ferroelectric orthorhombic hafnium(IV) oxide(100) surface, film thickness 5.2 Å; r2SCAN; mean nearest-neighbour (NN) spacing 1.987 Å; vertical distance between the film's topmost and bottommost nuclei 4.480 Å; separation of the closest pair of atoms 1.980 Å
tetragonal ordered Al$_{0.5}$In$_{0.5}$(101) surface [P4/mmm], film thickness 5.1 Å; LDA; electronic density of states near the Fermi level (within about 0.2 eV) 0.615 states/eV per atom
monoclinic Sn$_6$Ge$_8$Si$_5$C [Pm]; SevenNet-0 (machine-learned potential); formation enthalpy 0.21 eV/atom
monoclinic CuAgF$_4$(001) surface [P2$_1$/c], film thickness 11.4 Å; PBE; valence band maximum below the vacuum level 6.92 eV
1T-platinum(IV) selenide, neutral Pt on the Se site, +2.4% biaxial (0001) strain, 27-atom supercell, Se-rich conditions; rev-vdW-DF2; defect formation energy 2.19 eV
SnSiO4 [Cmmm], Bi substituting for Sn, under +2% of biaxial strain in the (001) plane ({001} on the underlying tetragonal axes), 1 in 4; MACE-MPA-0 (machine-learned potential); substitution energy E$_{sub}$ 3.07 eV
rhombohedral AlGaIr$_4$Be$_2$ [R-3m], neutral vacant Be site, supercell size: 32 atoms, reference: pure elements; PET-MAD-S 1.6 (machine-learned potential); defect formation energy 2.36 eV
hexagonal TiTaSe$_4$ [P-6m2], neutral Ti interstitial, 24 atoms per supercell; PBE+D3(BJ); greatest distance moved by any host atom 0.104 Å
monoclinic Pb$_2$TaScGe$_2$ [C2]; r2SCAN; computed bandgap energy 0.00 eV
monoclinic In$_2$Cu$_3$ScO$_6$(010) surface [C2/m], film thickness 9.8 Å; PBEsol; electron affinity (EA) 3.79 eV
Heusler AlCu$_2$Zr; PBEsol; formation enthalpy -0.38 eV/atom
ZrGeO4 [I41/a], (001) surface, 10.5 Å film; LDA; electron affinity (EA) 3.99 eV
chalcopyrite beryllium silicon nitride(110) surface, film thickness 8.6 Å; RPBE; computed bandgap energy 2.70 eV
Zn4S3O [P-43m]; r2SCAN (remark: doubtful: it includes the strain energy of another functional's geometry); ΔH$_{mix}$ relative to ZnO (F-43m) and ZnS (F-43m) 76.64 meV atom⁻¹
tetragonal Co$_6$TaTi [P4/mmm]; PBE; lattice constant a 3.627 Å; cell parameter along the c axis 7.226 Å; density 10.18 g/cm3; mean nearest-neighbour (NN) spacing 2.544 Å; average distance between Ta and its 12 nearest neighbours 2.577 Å
tetragonal Ta$_2$Na$_2$S$_5$O [I4/mmm]; PBE (remark: doubtful: it includes the strain energy of another functional's geometry); formation enthalpy -1.09 eV/atom
trigonal AlGa$_5$N$_4$P$_2$ [P3m1], neutral Al on the P site (next to 4 Ga), supercell size: 36 atoms, reference: pure elements; PET-OMAD-S (machine-learned potential); defect formation energy 1.90 eV
trigonal In$_2$NP(11-20) surface [P3m1], film thickness 7.8 Å; PW91; valence band maximum below the vacuum level 5.29 eV
tetragonal GaSc$_2$YN$_4$ [I4/mmm]; PBEsol; lattice constant a 4.601 Å; cell parameter along the c axis 8.824 Å; density 5.414 g/cm3; mean nearest-neighbour (NN) spacing 2.173 Å; average distance between Ga and its 6 nearest neighbours 2.229 Å
monoclinic AgNaO$_2$ [C2/m]; PBEsol; cell volume per atom 13.0 Å3/atom
rhombohedral ordered AlP$_{0.5}$Sb$_{0.5}$(11-20) surface [R3m], film thickness 10.3 Å; r²SCAN+rVV10; computed minimum direct band gap 1.044 eV
epsilon-FeSi-type nickel monosilicide(001) surface, film thickness 11.2 Å; PBEsol; mean nearest-neighbour (NN) spacing 2.311 Å; vertical distance between the film's topmost and bottommost nuclei 9.864 Å; separation of the closest pair of atoms 2.250 Å
Hf4S4TeSe3 [P1]; r²SCAN+D3(BJ); formation enthalpy -1.65 eV/atom
trigonal SnSSe [P3m1], nanosheet, 4L; RPBE+D3 (remark: doubtful); electron affinity (EA) 5.27 eV
ZnSiPAs [R3m]; PBE+D3; electronic density of states near the Fermi level (within about 0.2 eV) 0.274 states/eV per atom; Fermi-surface average of v$_F$ 4.333 10⁵ m/s
orthorhombic TiGeSi(110) surface [F222], film thickness 6.4 Å; PBE; work function Φ 4.59 eV
orthorhombic FeTeSe [Pmn2$_1$], Mn replacing Fe, 25% Mn doping; PBE; lattice constant a 3.745 Å; lattice constant b 5.075 Å; cell parameter along the c axis 6.067 Å; mean dopant–neighbour distance over the 6 closest atoms 2.502 Å; relative change in volume per atom 1.331 %
alpha-quartz silicon(IV) oxide(0001) surface, film thickness 9.2 Å; PBEsol; valence band maximum below the vacuum level 8.40 eV [measured: SiO2 (amorphous): ionisation energy = 9.4 eV]
monoclinic magnesium metagermanate [C2/m]; SevenNet-0 (machine-learned potential); Voigt–Reuss–Hill shear modulus 63.66 GPa; Hill-averaged Young's modulus 160.9 GPa
trigonal Zr$_2$TiY [P3m1], Lu replacing Zr (site 2 of 6), 4.17% Lu doping; r2SCAN; electronic density of states near the Fermi level (within about 0.4 eV) 1.151 states/eV per atom
trigonal GaYN$_2$ [P3m1]; PBEsol; lattice constant a 3.519 Å; cell parameter along the c axis 5.449 Å; density 5.303 g/cm3; mean nearest-neighbour (NN) spacing 2.020 Å; average distance between Y and its 4 nearest neighbours 2.194 Å
trigonal Sn$_2$CuAu(10-10) surface [P-3m1], film thickness 7.3 Å; PBEsol; work function Φ 4.25 eV